DFT results

We ran DFT-r2SCAN on a titanium substitutional on hafnium in Hf1 Ni1 Pt1 Zn1 (F-43m) (dopant: Ti, 25%) and found that its lattice constant a is 6.176 Å, its mean distance from the doped site to its 8 nearest neighbours is 2.586 Å and its change in volume per atom is -2.189 %. When a zirconium substitutional on bismuth (site 2 of 3) in Bi3 Sb1 Te6 (P2_1/m) (substitution level 1/12) is calculated with SevenNet-l3i5 (machine-learned potential), the substitution energy is -1.47 eV.